Simulation summary

formula, case, functional, remark, point-defect segregation energy from bulk TiSi₂ (negative if exothermic) [eV]
diffusion of the Ti vacancy along the coincidence interface of C54 TiSi2(001) with Ru(0001), "matched at 1:3 surface cells, rotated by 29.9°, Ru strained by 2% and 1.4%, with a the shortest axis and c the longest", GGA-PBEsol, the same calculation in r2SCAN missed its lab check; an idealized interface, -1.10